According to r2SCAN+D3(BJ), Cs3Rb2CuBiSb (R3m, No. 160) (remark: doubtful: it includes the strain energy of another functional's geometry) has a formation energy of -0.47 eV per atom.

According to DFT (PBEsol), Cs3ReO4 (I-42m, No. 121) has a formation energy of -1.70 eV per atom.

According to r2SCAN+D3(BJ), Ta2CrS5Se (Cm) has a formation energy of -1.08 eV per atom.

According to PET-OMat-S+D3(BJ) (machine-learned potential), an isolated sheet of W2Mo3S4Se6 (Cm, No. 8) (1 layer) has a formation energy of -0.68 eV per atom.

At the DFT (PBEsol) level, Zn3STeSe (Cc, No. 9) shows a formation energy of -0.61 eV per atom.

At the SevenNet-l3i5 (machine-learned potential) level, Sr4Ta3NbO14 (Amm2, No. 38) shows a formation energy of -3.01 eV per atom.

At the DFT-LDA level, Ge2SeTe (Pmc2_1, No. 26) (remark: doubtful: it includes the strain energy of another functional's geometry) shows a formation energy of -0.08 eV per atom.

At the HSE06 hybrid DFT level, La2Ni2Ga (Cmmm, No. 65) (remark: doubtful: it includes the strain energy of another functional's geometry) shows a formation energy of -0.46 eV per atom.

According to DFT-LDA, WPt8 (I4/mmm, No. 139) (remark: doubtful: it includes the strain energy of another functional's geometry) has a formation energy of -0.20 eV per atom.

At the PET-OMat-S (machine-learned potential) level, Y3NpSb4 (Pm-3m, No. 221) shows a formation energy of -0.93 eV per atom.

According to rVV10, an isolated sheet of La2PbI2 (P-3m1, No. 164) (1 layer) has a formation energy of -1.28 eV per atom.

At the r2SCAN meta-GGA level, Pd9SnPb2 (P-3m1, No. 164) shows a formation energy of -0.37 eV per atom.

According to r2SCAN meta-GGA, In2Ga3As4Sb (Imm2) has a formation energy of -0.37 eV per atom.

At the HSE06 hybrid DFT level, Au2AgInSb (P3m1, No. 156) (remark: doubtful: it includes the strain energy of another functional's geometry) shows a formation energy of -0.02 eV per atom.

According to DFT (PBEsol), PdCu4 (I4/m, No. 87) has a formation energy of -0.07 eV per atom.

According to rev-vdW-DF2, Nb2RuSi2 (P4/mbm, No. 127) (remark: doubtful: it includes the strain energy of another functional's geometry) has a formation energy of -0.55 eV per atom.